DFT results

We ran PBE on ordered ZnS₀.₅Se₀.₅ (P6₃mc) and found that its unit cell dimension a is 3.944 Å, its c lattice constant is 12.93 Å, its ρ_calc is 4.610 g/cc, its mean nearest-neighbor separation is 2.386 Å and its shortest interatomic distance is 2.352 Å. We ran PBEsol on a two-dimensional crystal of BiSb₃Te₆ and found that its unit cell dimension a is 4.259 Å, its unit-cell parameter b is 7.399 Å, its mean nearest-neighbor separation is 3.009 Å, its out-of-plane distance between the outermost atoms is 7.409 Å and its average bond length from Te to its 3 closest atoms is 3.046 Å.